Formula & Space group & Functional & Result \\
\hline
Nd₂SbTe & P4/mmm & PBEsol, at 300 K with vibrations & mean atomic volume at T = 300 K from the PBEsol functional with lattice vibrations 31.31 Å^3/atom \\
O₃PtZn & R3̄ & DFT-HSE06 & computed band gap 3.31 eV \\